Calculated properties

Q: What does HSE06 hybrid DFT give for the Pb2Sn2S3Se(110) surface [P4mm] (t_film = 8.8 Å)?
A: The calculated bandgap is 1.09 eV.

Task: estimate the HISS result for the Sr2MgBi2(110) surface [Cmc21] (t_film = 14.1 Å).
Answer: calculated bandgap 0.99 eV

Task: estimate the HSE06+D3(BJ) result for a sheet of PuBr3 [Cmcm] (1 layer) (remark: doubtful).
Answer: calculated bandgap 2.66 eV

Task: estimate the HSE06 hybrid DFT result for Rb2CaSn [Cmcm].
Answer: calculated bandgap 0.00 eV

Task: estimate the HSE06 hybrid DFT result for Hf2TaC2N [P3m1].
Answer: calculated bandgap 0.00 eV

Task: estimate the DFT-LDA result for a sheet of HgTeCl [P-1] (1 layer).
Answer: calculated bandgap 1.30 eV

Q: What does HSE06 hybrid DFT give for the (11-20) surface of Nb2CuCS2 [P3m1] (6.6 Å film)?
A: The calculated bandgap is 0.00 eV.

Q: What does r2SCAN meta-GGA give for the (110) surface of Cs2LiFeCl6 [Fm-3m] (14.1 Å film) (remark: not the ground state)?
A: The calculated bandgap is 1.21 eV.

Q: What does r²SCAN+SOC give for the (100) surface of BaSr3Pd [I4mm] (6.0 Å film)?
A: The calculated bandgap is 0.00 eV.

Q: What does HSE06 hybrid DFT give for the (110) surface of Bi3InTe6 [Cmc21] (9.6 Å film)?
A: The calculated bandgap is 1.43 eV.

Q: What does DFT (PBEsol) give for the CsHgBiF6(11-20) surface [P312] (t_film = 6.2 Å)?
A: The calculated bandgap is 3.95 eV.

Task: estimate the HSE06 hybrid DFT result for a (001) thin film of NiGaO3 (t_film ≈ 9 Å, surface ∥ parent {0001}_hex).
Answer: calculated bandgap 1.87 eV

Q: What does HSE06 hybrid DFT give for Au5Ag6Cu [Immm]?
A: The calculated bandgap is 0.00 eV.

Q: What does HSE06 hybrid DFT give for the Na3TaS4(100) surface [I-42m] (t_film = 9.2 Å)?
A: The calculated bandgap is 2.60 eV.

Q: What does DFT (PBEsol) give for the (010) surface of Ru3CoNi2 [Cm] (7.8 Å film)?
A: The calculated bandgap is 0.00 eV.

Task: estimate the HSE03 result for Al2SiSe [I-42d].
Answer: calculated bandgap 1.63 eV